Calculated properties

Ga2In3As2PSb2 (space group C2) was studied in hybrid DFT (HSE06) (remark: doubtful: it includes the strain energy of another functional's geometry), where its excess enthalpy over a mechanical mixture of I-4m2 In3Ga2As3Sb2 and I-4m2 In3Ga2P3Sb2 equals 1.189 meV per atom.